Calculated properties

[HSE06] Mg2LiInSe4 (Cm): theoretical smallest direct gap = 2.256 eV
[PBEsol] ScTaAu8 (P4/m): transverse speed of sound in a polycrystal = 1.699 km/s, elastic Debye temperature = 221.6 K